First-principles data

| Crystal | System | Theory | Remark | Result |
|---|---|---|---|---|
| clean InAs(110) | neutral Al atom on In's site, 1.57 nm² cell | ωB97M-V//r²SCAN+rVV10 | r2SCAN+rVV10 missed its lab check | ΔE_seg(L6→L1, the top layer), negative for favourable segregation 0.27 eV; E_seg (layer 6 → layer 2), negative if favorable -0.02 eV; segregation energy, 6th atomic layer → 3rd atomic layer (negative = favourable) 0.00 eV; fourth-layer segregation energy, referenced to the sixth layer, negative if favourable 0.00 eV |
| clean AlSb (110) facet | neutral P atom on Sb's site, 1.61 nm² surface cell | ωB97M-V//r²SCAN+rVV10 | r2SCAN+rVV10 missed its lab check | ΔE_seg(L6→L1, the top layer), negative for favourable segregation 0.12 eV; E_seg (layer 6 → layer 2), negative if favorable -0.09 eV; segregation energy, 6th atomic layer → 3rd atomic layer (negative = favourable) 0.07 eV; fourth-layer segregation energy, referenced to the sixth layer, negative if favourable -0.01 eV |
| clean AlN (10-10) facet | neutral Sb atom on N's site, 1.23 nm² surface cell | r²SCAN+rVV10 | this method missed its lab check; includes a rearrangement of the surface | ΔE_seg(L6→L1, the top layer), negative for favourable segregation -6.98 eV; E_seg (layer 6 → layer 2), negative if favorable -4.86 eV; segregation energy, 6th atomic layer → 3rd atomic layer (negative = favourable) -0.88 eV; fourth-layer segregation energy, referenced to the sixth layer, negative if favourable -0.28 eV |
| clean GaSb (110) facet | neutral Be atom on Ga's site, 1.58 nm² surface cell | r²SCAN+rVV10 | this method missed its lab check | ΔE_seg(L6→L1, the top layer), negative for favourable segregation 0.28 eV; E_seg (layer 6 → layer 2), negative if favorable 0.13 eV; segregation energy, 6th atomic layer → 3rd atomic layer (negative = favourable) 0.01 eV; fourth-layer segregation energy, referenced to the sixth layer, negative if favourable -0.01 eV |
| clean GaSb (110) facet | neutral As atom on Sb's site, 1.58 nm² surface cell | rev-vdW-DF2//r²SCAN+rVV10 | r2SCAN+rVV10 missed its lab check | ΔE_seg(L6→L1, the top layer), negative for favourable segregation 0.11 eV; E_seg (layer 6 → layer 2), negative if favorable -0.02 eV; segregation energy, 6th atomic layer → 3rd atomic layer (negative = favourable) 0.05 eV; fourth-layer segregation energy, referenced to the sixth layer, negative if favourable -0.01 eV |
| clean InN (10-10) facet | neutral P atom on N's site, 1.61 nm² surface cell | r²SCAN+rVV10 | this method missed its lab check | ΔE_seg(L6→L1, the top layer), negative for favourable segregation -1.61 eV; E_seg (layer 6 → layer 2), negative if favorable -0.31 eV; segregation energy, 6th atomic layer → 3rd atomic layer (negative = favourable) -0.22 eV; fourth-layer segregation energy, referenced to the sixth layer, negative if favourable -0.02 eV |
| Cl-covered Si(110) | neutral Bi atom on Si's site, 1.25 nm² surface cell | r²SCAN+rVV10 | this method missed its lab check; includes the strain of a crowded layer | ΔE_seg(L6→L1, the top layer), negative for favourable segregation -0.22 eV; E_seg (layer 6 → layer 2), negative if favorable -0.05 eV; segregation energy, 6th atomic layer → 3rd atomic layer (negative = favourable) -0.02 eV; fourth-layer segregation energy, referenced to the sixth layer, negative if favourable -0.05 eV; surface segregation energy from the sixth layer, with the Cl at the top-layer site going to ½ Cl2 gas (negative if favored) -0.11 eV |